First-principles data

| formula | space group | system | functional | remark | substitution energy [eV] |
|---|---|---|---|---|---|
| In3Ga3As2Sb4 | Pmm2 | B substituting for Ga (site 1 of 3), 1 in 6 | PET-OMAD-S+D3(BJ) (machine-learned potential) | - | 1.44 |
| orthorhombic RhTa | Pmma | W incorporated on the Ta sublattice (site 1 of 2), site fraction 1/12 | hybrid DFT (HSE06) | - | 0.75 |
| Ag2ZnSnS4 | I-42m | Cd substituting for Ag, 1 in 8 | DFT (PBEsol) | - | -0.37 |
| modified spinel magnesium orthosilicate | - | As incorporated on the Si sublattice, site fraction 1/4 | DFT (r2SCAN) | doubtful: two programs disagree under PBEsol | 6.47 |
| B1 yttrium nitride | - | Au incorporated on the Y sublattice, site fraction 1/16 | TM | - | 6.97 |
| Be2Zn4SeTe5 | Cm | Li substituting for Zn (site 4 of 4), 1 in 12 | r2SCAN+rVV10+SOC | doubtful: it includes the strain energy of another functional's geometry | -0.28 |
| orthorhombic GaCuPdO₄ | Imma | Co incorporated on the Pd sublattice, site fraction 1/4 | hybrid DFT (HSE06) | - | -2.58 |
| ScHf5N6 | C2/m | P substituting for N (site 1 of 2), 1 in 18 | hybrid DFT (HSE06) | - | 3.37 |